{"compound": "GaCrMoC", "space_group": "P-3m1", "method": "DFT (PBEsol)", "electronic DOS in a window of about ±0.2 eV centered on the Fermi energy [states/eV per atom]": 0.761}
{"compound": "Ru3Mo2", "space_group": "P3m1", "system": "+1.5% axial strain along [0001] at fixed cross-section", "method": "DFT (PBEsol)", "electronic DOS in a window of about ±0.2 eV centered on the Fermi energy [states/eV per atom]": 0.926, "strain energy Es [meV/atom]": 5.303, "applied uniaxial stress (σ > 0 for tension) [GPa]": 8.146}
{"compound": "SnTaMoS6", "space_group": "P3m1", "system": "at 1.5 GPa", "method": "r2SCAN meta-GGA", "electronic DOS in a window of about ±0.2 eV centered on the Fermi energy [states/eV per atom]": 0.325}
{"compound": "Bi2Sc6P", "space_group": "P-62m", "method": "DFT-LDA", "electronic DOS in a window of about ±0.2 eV centered on the Fermi energy [states/eV per atom]": 1.416}
{"compound": "YSi2", "space_group": "Cmcm", "method": "DFT (PBEsol)", "electronic DOS in a window of about ±0.2 eV centered on the Fermi energy [states/eV per atom]": 0.451}
{"compound": "AlPt2Pd2", "space_group": "I4/mmm", "method": "DFT (PBEsol)", "electronic DOS in a window of about ±0.2 eV centered on the Fermi energy [states/eV per atom]": 0.974}
{"compound": "RuCrV6", "space_group": "Cmmm", "method": "DFT-LDA", "electronic DOS in a window of about ±0.2 eV centered on the Fermi energy [states/eV per atom]": 1.092}
{"compound": "Ni3ZrGe2Si2", "space_group": "Pm", "system": "shear strain of +1.8% between the [010] and [100] directions", "method": "HSE06 hybrid DFT", "electronic DOS in a window of about ±0.2 eV centered on the Fermi energy [states/eV per atom]": 0.258, "strain energy Es [meV/atom]": 0.916, "shearing stress (τ) [GPa]": 1.133}